Crystal & Space group & Case & Functional & Result \\
\hline
TaIr5 & C2/m & - & DFT (r2SCAN) & cell parameter a 8.715 angstrom; lattice parameter b 3.887 angstrom; cell parameter along the c axis 5.484 angstrom; ρ_calc 21.52 g cm⁻³; mean distance to the closest neighbouring atom 2.729 angstrom; interaxial angle β in the conventional cell 108.4 ° \\
FrZnAs (francium zinc arsenide) & P-6m2, hexagonal & - & vdW-DF-cx & Voigt–Reuss–Hill shear modulus 20.99 GPa; VRH Young's modulus 51.90 GPa; elastic constant C11 79.76 GPa; elastic constant C12 26.78 GPa; elastic constant C13 9.36 GPa; elastic constant C33 54.80 GPa \\
V-Pd compound V2Pd & P4/nmm, tetragonal & - & PET-OMat-S (machine-learned potential) & B0 173 GPa \\
Ir2SiGeP2 & Pm, monoclinic & SL with (m, n) = (2, 2) & DFT (r2SCAN) & ρ_calc 9.727 g cm⁻³; mean distance to the closest neighbouring atom 2.342 angstrom; cell parameter a 5.337 angstrom; lattice parameter b 2.886 angstrom; cell parameter along the c axis 12.12 angstrom; interaxial angle β in the conventional cell 90.03 ° \\
ordered Mg0.5Zn0.5Se & Cmmm, orthorhombic & SL with (m, n) = (1, 1) & MACE-MPA-0+D3(BJ) (machine-learned potential) & largest normal-mode wavenumber at the simulation cell's Brillouin-zone center 304.6 1/cm \\
Ta-Fe-Ni-Zn compound TaFe2Ni2Zn & Imm2, orthorhombic & SL with (m, n) = (1, 1) & hybrid DFT (HSE06) & computed band gap 0.00 eV \\
ordered Pd3Al0.5In0.5 & R-3m, rhombohedral & SL with (m, n) = (2, 2) & OFR2 & N(E) within ~0.4 eV of EF 0.750 states/eV per atom \\
GaVO4 (gallium vanadium oxide) & I-4, tetragonal & - & SCAN & computed band gap 4.03 eV \\